DFT-HSE06 gives a single H trapped at an O vacancy in amorphous In–W–O with an In:W cation ratio of 5:1 (remark: a learned potential made the glass; not checked against measurements; leaves out levels buried in the valence band; some of its traps are shallow in r2SCAN, and may ionise in a larger cell) a standard deviation over sites of the filled Kohn-Sham defect level (charge -1) of 0.39 eV.
DD-PBE0 predicts that an H interstitial in amorphous In-Ga-Sn-Zn-O with atomic ratio In:Ga:Sn:Zn = 2:1:1:2 (remark: a learned potential made the glass; not checked against measurements; leaves out levels buried in the valence band; some of its traps are shallow in r2SCAN, and may ionise in a larger cell) has a standard deviation over sites of the filled Kohn-Sham defect level (charge -1, as a hydroxyl beside two trapped electrons) of 0.52 eV.
DFT-HSE06 gives a-In-Sn-O (In:Sn = 9:1) containing an H_i defect (remark: a learned potential made the glass; not checked against measurements; leaves out levels buried in the valence band; some of its traps are shallow in r2SCAN, and may ionise in a larger cell) a standard deviation over sites of the filled Kohn-Sham defect level (charge -1, as a hydroxyl beside two trapped electrons) of 0.45 eV.
HSE06 (relaxed in HSE06) predicts that missing oxygen atom in amorphous In-Ga-Zn oxide with In, Ga and Zn in the atomic ratio 5:1:3 (remark: a learned potential made the glass; probably too shallow; leaves out levels buried in the valence band; some of its traps are shallow in r2SCAN, and may ionise in a larger cell) has a standard deviation over sites of the filled Kohn-Sham defect level (charge 0) of 0.27 eV.
DFT-HSE06 gives interstitial H in amorphous Sn-Zn oxide (Sn:Zn = 1:1) (remark: a learned potential made the glass; not checked against measurements; leaves out levels buried in the valence band; some of its traps are shallow in r2SCAN, and may ionise in a larger cell) a standard deviation over sites of the filled Kohn-Sham defect level (charge -1, as a hydroxyl beside two trapped electrons) of 0.44 eV.